Simulation summary

r2SCAN with hybrid band edges gives amorphous P0.7Si0.3O2.35 on 4H-SiC (remark: a learned potential made the glass; this method failed a lab check: barrier for electrons) an electron barrier of 4.763 eV.
r2SCAN with HSE06 band edges gives Zr3Au on SiGe(001) (remark: this method failed its lab check) an electron barrier of 0.43 eV and a hole barrier of 0.61 eV.
r2SCAN with HSE06 band edges predicts that a TiIr₃/SiGe(100) Schottky contact (remark: this method failed its lab check) has an electron barrier of 0.78 eV and a hole barrier of 0.26 eV.
r2SCAN with hybrid band edges predicts that a Sc₀.₇Tb₀.₃O₁.₅/SiGe gate stack (remark: a learned potential made the glass; this method failed its lab check; 4f levels left out) has an electron barrier of 2.136 eV and a hole barrier of 2.717 eV.
r2SCAN+rVV10 with HSE06 band edges gives a Ni₂In₃(101̄0) contact on ZnSnAs₂(110) (remark: this method failed a lab check: a barrier's change between two metals on one substrate) an electron barrier of 0.31 eV and a hole barrier of 0.34 eV.
r2SCAN with HSE06 band edges gives Pd3B on GaN(0001) (remark: this method failed its lab check) an electron barrier of 1.19 eV and a hole barrier of 1.96 eV.
r2SCAN with HSE06 band edges predicts that a Ta/AlN(0001) Schottky contact (remark: this method failed its lab check) has an electron barrier of 2.66 eV and a hole barrier of 2.95 eV.
r2SCAN with HSE06 band edges gives an Yb₃Si₅/ZnO(0001) Schottky contact (remark: this method failed its lab check) an electron barrier of -0.54 eV and a hole barrier of 3.04 eV.
r2SCAN with HSE06 band edges predicts that PtGa2 on β-Ga2O3(100) (remark: this method failed its lab check) has an electron barrier of 0.68 eV and a hole barrier of 3.50 eV.
r2SCAN with HSE06 band edges gives a Zr₂Pd/Ge(100) Schottky contact (remark: this method failed its lab check) an electron barrier of 0.41 eV and a hole barrier of 0.24 eV.
r2SCAN+rVV10 with HSE06 band edges predicts that Ru(0001) on a wolframite-structured ZnWO₄(010) substrate has an electron barrier of 0.53 eV.
r2SCAN+rVV10 with HSE06 band edges gives a NiAl(110) contact on PrSF(001) (remark: this method failed a lab check: a barrier's change between two metals on one substrate; 4f levels left out) an electron barrier of -0.16 eV and a hole barrier of 2.24 eV.
r2SCAN+rVV10 with HSE06 band edges gives P4/mmm Sr2Nb5O9(001) on F-43m ZnSe(110) (remark: this method failed a lab check: a barrier's change between two metals on one substrate) an electron barrier of -0.41 eV and a hole barrier of 2.75 eV.
r2SCAN with HSE06 band edges gives a TiNi₃/AlN(0001̄) Schottky contact (remark: this method failed its lab check) an electron barrier of 2.15 eV and a hole barrier of 3.46 eV.
r2SCAN+rVV10 with HSE06 band edges gives P42/mnm TaO2(100) on Pmn21 Ag3PS4(010) (remark: this method failed a lab check: a barrier's change between two metals on one substrate) an electron barrier of 1.04 eV and a hole barrier of 1.25 eV.
r2SCAN+rVV10 with HSE06 band edges gives Nb(110) on LaAlO3(10−14) (rhombohedral perovskite structure) an electron barrier of 1.02 eV.